Simulation summary

At the r2SCAN level, the Mössbauer signal from 193Ir nuclei in Co1 Ir1 Mn2 (I4̄m2, #119) shows an electric quadrupole splitting at the iridium nucleus of 0.80 mm/s, an electric field gradient (EFG) V_zz at iridium nuclei of 5.19 ×10²¹ V/m² and an EFG asymmetry parameter η at the Ir site of 0.00.

At the r2SCAN level, the 193Ir Mössbauer spectrum of La3Ir2Ge4 (C2/m) shows an electric quadrupole splitting at the iridium nucleus of 1.90 mm/s, an electric field gradient (EFG) V_zz at iridium nuclei of 11.8 ×10²¹ V/m² and an EFG asymmetry parameter η at the Ir site of 0.49.

According to r2SCAN, the Mössbauer signal from 193Ir nuclei in Ir1 Pd2 Rh5 (I4/mmm, #139) has an electric quadrupole splitting at the iridium nucleus of -0.61 mm/s, an electric field gradient (EFG) V_zz at iridium nuclei of -3.98 ×10²¹ V/m² and an EFG asymmetry parameter η at the Ir site of 0.00.

At the r2SCAN level, the Mössbauer signal from 193Ir nuclei in Ca2 Ir1 O6 Ru1 (C2/m, #12) shows an electric quadrupole splitting at the iridium nucleus of -3.07 mm/s, an electric field gradient (EFG) V_zz at iridium nuclei of -18.7 ×10²¹ V/m² and an EFG asymmetry parameter η at the Ir site of 0.64.

According to r2SCAN, the Mössbauer signal from 197Au nuclei in Al2 Au1 Pd2 (Cmc2₁, #36) has an electric quadrupole splitting at the gold nucleus of 0.62 mm/s, an electric field gradient (EFG) V_zz at gold nuclei of 5.82 ×10²¹ V/m² and an EFG asymmetry parameter η at the Au site of 0.26.

According to r2SCAN, the Mössbauer signal from 197Au nuclei in Au1 Pd2 Sc1 Zn2 (P3̄m1, #164) has an electric quadrupole splitting at the gold nucleus of 1.57 mm/s, an electric field gradient (EFG) V_zz at gold nuclei of 14.8 ×10²¹ V/m² and an EFG asymmetry parameter η at the Au site of 0.00.

According to r2SCAN, the Mössbauer signal from 197Au nuclei in Al1 Au1 Mg2 (P6₃/mmc, #194) has an electric quadrupole splitting at the gold nucleus of 0.90 mm/s, an electric field gradient (EFG) V_zz at gold nuclei of 8.50 ×10²¹ V/m² and an EFG asymmetry parameter η at the Au site of 0.00.

According to r2SCAN, the 193Ir Mössbauer spectrum of CaIrAl2 (Pnma) has an electric quadrupole splitting at the iridium nucleus of 2.66 mm/s, an electric field gradient (EFG) V_zz at iridium nuclei of 16.7 ×10²¹ V/m² and an EFG asymmetry parameter η at the Ir site of 0.42.

According to r2SCAN+rVV10, the Mössbauer signal from 197Au nuclei in Au2 Ge1 Te3 (Cmc2₁, #36) has an electric quadrupole splitting at the gold nucleus of 0.88 mm/s, an electric field gradient (EFG) V_zz at gold nuclei of 7.91 ×10²¹ V/m² and an EFG asymmetry parameter η at the Au site of 0.54.

According to r2SCAN, the 193Ir Mössbauer spectrum of LaNiIrAl5 (Imm2) has an electric quadrupole splitting at the iridium nucleus of 0.46 mm/s, an electric field gradient (EFG) V_zz at iridium nuclei of 2.99 ×10²¹ V/m² and an EFG asymmetry parameter η at the Ir site of 0.20.

At the r2SCAN level, the Mössbauer signal from 193Ir nuclei in Cr1 Ir2 Rh6 (C2/m, #12) shows an electric quadrupole splitting at the iridium nucleus of 0.64 mm/s, an electric field gradient (EFG) V_zz at iridium nuclei of 4.13 ×10²¹ V/m² and an EFG asymmetry parameter η at the Ir site of 0.02.

According to r2SCAN+rVV10, the 193Ir Mössbauer spectrum of Bi7IrBr12 (R-3m) has an electric quadrupole splitting at the iridium nucleus of -0.11 mm/s, an electric field gradient (EFG) V_zz at iridium nuclei of -0.70 ×10²¹ V/m² and an EFG asymmetry parameter η at the Ir site of 0.00.

At the r2SCAN level, the Mössbauer signal from 197Au nuclei in Au4 In1 Sc3 (P4/mmm, #123) shows an electric quadrupole splitting at the gold nucleus of -0.15 mm/s, an electric field gradient (EFG) V_zz at gold nuclei of -1.26 ×10²¹ V/m² and an EFG asymmetry parameter η at the Au site of 0.85.

At the r2SCAN+rVV10 level, the 197Au Mössbauer spectrum of Cs4AgAuP2 (C2/m) shows an electric quadrupole splitting at the gold nucleus of -6.32 mm/s, an electric field gradient (EFG) V_zz at gold nuclei of -59.6 ×10²¹ V/m² and an EFG asymmetry parameter η at the Au site of 0.00.

At the r2SCAN level, the Mössbauer signal from 197Au nuclei in Au1 Ti2 Zn2 (P4/mbm, #127) shows an electric quadrupole splitting at the gold nucleus of 2.30 mm/s, an electric field gradient (EFG) V_zz at gold nuclei of 21.7 ×10²¹ V/m² and an EFG asymmetry parameter η at the Au site of 0.00.

At the r2SCAN level, the Mössbauer signal from 197Au nuclei in Ag5 Au4 Ca2 (Fmmm, #69) shows an electric quadrupole splitting at the gold nucleus of -2.09 mm/s, an electric field gradient (EFG) V_zz at gold nuclei of -19.6 ×10²¹ V/m² and an EFG asymmetry parameter η at the Au site of 0.16.